Calculated properties

Crystal  Space group  Case  Functional  Remark  Electron affinity (EA) [eV]
InGeS₃  -  Te_S center in a sheet, 16.7% Te doping  HSE06  doubtful  4.37
RbLiWO₄ (rubidium lithium tungsten oxide)  I4̄, tetragonal  (100) surface plane, 11.5 Å slab  SG4  -  1.65